Computed values

According to HISS, the (110) surface of Sc4CoCu3 (P4/mmm) (4.5 Å film) has a total magnetic moment per atom of 0.00 μ_B/atom.

At the PET-OMAD-S (machine-learned potential) level, the (010) face of barium gold bismuth selenide (BaAuBiSe₃) (P2₁/m, #11) (d_slab = 6.4 Å) (remark: doubtful: the cells may differ in a second way, such as a distortion that only some of them made, so their differences needn't come from the stated change) shows a surface energy of 0.51 J/m².

According to DFT-HSE06, Bi substituting for Mn in TlCuMnSe2 (I-4m2) (1 in 5) (remark: not the ground state) has a theoretical max. energy gap near E_F of 0.893 eV, a theoretical E_gap (HOMO-LUMO) of 0.893 eV, a cell spin magnetic moment of 19 μ_B and a maximum spin magnetic moment on a single atom of 4.461 μ_B.

According to DFT-r2SCAN, the (112̄0) face of gold indium antimonide (AuInSb) (P3m1, #156) (d_slab = 8.1 Å) has a density of electronic states g(E) within roughly 0.2 eV on either side of the Fermi level of 0.498 states/eV per atom.

At the HSE12s level, the (100) face of intermetallic SrZnIn₂Sn (I4mm, #107) (d_slab = 9.5 Å) shows a theoretical E_g of 0.00 eV.

According to r²SCAN+SOC, magnesium lutetium boride (MgLu₂B₆) (P6/mmm, #191) has an atomic volume of 10.6 A^3/atom.

According to PET-OMAD-S (machine-learned potential), the (110) surface of Ca5Au4Ge (P4/mmm) (10.0 Å film) has a surface energy of 0.60 J/m².

According to DFT-r2SCAN, the (100) face of niobium telluride (NbTe₄) (P4/mcc, #124) (d_slab = 6.5 Å) has a surface energy of 0.13 J/m².

At the r²SCAN+rVV10+SOC level, intermetallic HfZrRuRh (F4̄3m, #216) shows a density of electronic states g(E) within roughly 0.2 eV on either side of the Fermi level of 0.746 states/eV per atom.

According to PET-MAD-S 1.6 (machine-learned potential), sodium magnesium indium selenide (NaMg₂InSe₄) (I4̄2m, #121) has an elastic constant C44 of 19.43 GPa, an isotropic Poisson ratio (VRH) of 0.352, a longitudinal sound speed in the polycrystalline material of 3.910 km s⁻¹, a v_t (polycrystal) of 1.867 km s⁻¹ and a Debye temperature from elastic constants of 205.2 K.

According to r²SCAN+SOC, the (110) face of fluorite PaO₂ (d_slab = 3.8 Å) (remark: doubtful: it includes the strain energy of another functional's geometry) has a surface energy of 1.26 J/m².

At the DFT-PBEsol level, the (110) surface of Cs2CrF6 (Fm-3m) (12.6 Å film) shows a surface energy of 0.14 J/m².